Compound & Space group & System & Functional & E_strain [meV per atom] & Average in-plane normal stress (+ tensile, − compressive) [GPa] \\
\hline
tetragonal Ag₂InBS₄ & I4̄ & +3% biaxial strain in the (001) plane, other dimensions held & PBEsol & 17.14 & 4.345 \\
ZnSe (zinc selenide) & - & +2% biaxial strain in the (110) plane & PET-MAD-S 1.6 (machine-learned potential) & 6.570 & 2.283 \\